Calculated properties

Task: estimate the ωB97M-V/SMD//B3LYP-D4 with no outer waters result for aqueous [Hf(NH2O)(OH)3(H2O)2] (distorted pentagonal bipyramidal, singlet, ligand bound by 1 O on N and 1 amine N; ligand, in any protonation state: hydroxylamine).
Answer: Wiberg bond order from Hf to the ligand's O on N 0.62, Wiberg bond order between hafnium and the ligand's amine nitrogen 0.38, smallest Hf–O(hydroxide) Wiberg bond index (WBI) 0.68, maximum hafnium–hydroxide bond order (Wiberg) 0.75, smallest Wiberg bond order among the Hf–OH2 bonds 0.28 and maximum hafnium–water bond order (Wiberg) 0.30